Simulation summary

[r2SCAN+rVV10] monoclinic YSc₄Al₂InN₈ in Pm, monoclinic (remark: doubtful: it includes the strain energy of another functional's geometry): energy of mixing from YSc4In3N8 and YSc4Al3N8 in the Pm structure = 9.947 meV/atom